{"compound": "OsAl", "space_group": "Pm-3m", "system": "free-standing 0.83 nm diameter [100] nanowire, 12 atoms per repeat, as Al6Os6", "method": "PBEsol on rescaled r²SCAN geometries", "remark": "not checked against measurements", "excess energy over the bulk crystal (0 K) [eV/atom]": 1.203, "excess energy per nominal surface area (0 K) [J/m²]": 2.97}
{"compound": "amorphous In-Ga-Zn oxide (In:Ga:Zn = 1:3:2)", "system": "O atom (bonded to 2 Ga and 2 Zn; 2.84 Å from the defect) at an O vacancy holding two H (charge 0; as two H on metals; the missing O was bonded to 2 Ga and 2 Zn; nearest metals Zn at 1.9 Å, Ga at 2.0 Å, Ga at 2.1 Å, Zn at 2.4 Å and Zn at 3.4 Å)", "method": "r2SCAN", "remark": "not checked against measurements; a learned potential made the glass; with the core hole its sign may differ", "initial-state O 1s binding-energy shift (relative to its element's mean in the defect-free film) [eV]": 0.49, "initial-state O 1s binding-energy shift (relative to the same atom without the defect) [eV]": 0.08}
{"compound": "Ruddlesden-Popper Sr₄Ti₃O₁₀ supercell (2 f.u.) containing 2 K on the Sr sublattice and 2 Ta on the Ti sublattice", "system": "most favorable arrangement found, C2 symmetry, no external stress", "method": "r²SCAN+rVV10", "remark": "not checked against measurements; the Ruddlesden-Popper cell can't hold tilts that may lower it", "share of O in the valence band edge": 0.98, "share of Ti in the conduction band edge": 0.94}
{"compound": "amorphous-phase InGaZnO₄", "system": "O atom (bonded to 2 In and 1 Ga; 2.58 Å from the defect) at an O vacancy with one H 2.7 Å away (charge -1; as H on metal; the missing O was bonded to 1 In and 3 Zn; the metals nearest to the vacant site are In at 1.4 Å, Zn at 2.2 Å, Zn at 2.4 Å, Zn at 3.0 Å and In at 3.2 Å)", "method": "r2SCAN", "remark": "not checked against measurements; a learned potential made the glass; metals trap two of the electrons, and in HSE06 such forms are almost never as stable as charge +1; includes a lasting rearrangement of the glass; without the cell's charged background, about 0.2 eV higher per unit of positive charge; with the core hole its sign may differ", "initial-state O 1s binding-energy shift (relative to its element's mean in the defect-free film) [eV]": 0.16, "initial-state O 1s binding-energy shift (relative to the same atom without the defect) [eV]": 0.46}
{"compound": "V_Al near the Si₃N₄/Al₀.₂₅Ga₀.₇₅N interface on the polar faces of Al₀.₂₅Ga₀.₇₅N", "system": "distance into Al₀.₂₅Ga₀.₇₅N from interface 1 of 5.8 Å, interface 1 being the metal-polar (0001) face of Al₀.₂₅Ga₀.₇₅N against Si₃N₄, neighbours 4 N", "method": "TASK", "remark": "one site in one model; a broken-symmetry spin state; the same calculation in HSE06 missed its lab check", "effective correlation energy U (charge 0) [eV]": 0.96}
{"compound": "fragmentation of an isolated FeCl(CO)₃ molecule into FeCl(CO)₂⁻ and CO upon electron attachment", "method": "CCSD(T)//ωB97X-D3(BJ)", "remark": "not checked against measurements; some of this molecule's thresholds have a large triples correction; a ground state's spin is unsure", "thermochemical threshold energy at 0 K [eV]": -1.25}
{"compound": "Si₂H₆* → SiH₃SiH₂* + H* on the Ni-terminated (100) surface of δ-Ni₂Si (b < a < c setting) with 5.7 CO/nm² preadsorbed", "system": "supercell area of 1.05 nm²", "method": "r²SCAN+rVV10//rev-vdW-DF2", "remark": "the same calculation in rev-vdW-DF2 missed its lab check on clean surfaces' barriers", "energy of the transition state relative to the gas-phase reactant [eV]": -1.62, "energy of the transition state less that on the clean surface, both relative to the gas [eV]": 1.82}
{"compound": "HNEt2 adsorbed on Ir(111), with a quarter layer of O in fcc hollows (2×2)", "system": "molecular adsorption, coverage 0.98 nm⁻²", "method": "r²SCAN+rVV10", "net Bader charge on the adsorbate [e]": 0.27, "work function change on adsorption [eV]": -1.29}
{"compound": "fluorinated (-111) face of monoclinic-phase HfO₂ carrying 18.3 fluorine atoms per square nanometer", "system": "surface F atom (bonded to 2 Hf; 3.3 Å below the adsorbate-free surface's top heavy atom) beside adsorbed atomic O, adsorption density 0.76 nm⁻²", "method": "HSE06 ΔSCF on r²SCAN+rVV10 geometries", "remark": "its lab check passed, but had no case like this; the surface is metastable, as it has a lower form; a bond of the surface opens", "core-level F 1s binding energy (from the vacuum level of the adsorbate-free surface, calibrated to one measured line) [eV]": 693.18}
{"compound": "amorphous InGaZnO_x (In/Ga/Zn molar ratio 3/1/2)", "system": "O atom (bonded to 3 In and 1 Zn; to 2 In and 2 Zn without the defect; 2.77 Å from the defect) at interstitial H (charge -1; as H on metal; nearest metals Zn at 1.6 Å, Zn at 1.8 Å, Zn at 3.0 Å, Zn at 3.6 Å and Ga at 3.7 Å)", "method": "HSE06 on r²SCAN geometries", "remark": "such values missed their lab check; a learned potential made the glass; usually not the lowest form at this charge; includes a lasting rearrangement of the glass; the sign means little, as η is near 1", "quadrupole coupling C_Q of ¹⁷O [MHz]": 1.76}
{"compound": "the reaction CH3CH2I* → CH3CHI* + H* on Mo(110) precovered with 1.7 PhEt per nm²", "system": "1.75 nm² cell, PhEt: ethylbenzene", "method": "optB88-vdW//rev-vdW-DF2", "remark": "the same calculation in rev-vdW-DF2 missed its lab check on clean surfaces' barriers; the barrier may be far too high, as the path may not begin at the reactant's lowest pose; the layer rearranges into a higher form than its reference, and a lower one may exist; the search may have missed a lower arrangement of the layer; the path may rise further; any barrier to entering the layer is left out; only an estimate, as no saddle converged; further bonds break past the saddle; the top lies below the separated reactants or products", "energy of the transition state relative to the gas-phase reactant [eV]": -0.76}
{"compound": "SiH₃CH₃* → CH₃* + SiH₃* on C54-TiSi₂(111) (Si-terminated) with 1.7 C₆H₆/nm² preadsorbed", "system": "supercell area of 1.82 nm²", "method": "rev-vdW-DF2", "remark": "this method missed its lab check on clean surfaces' barriers; it binds differently on the clean surface; the clean surface's cell may differ in width", "energy of the transition state less that on the clean surface, both relative to the gas [eV]": -0.04}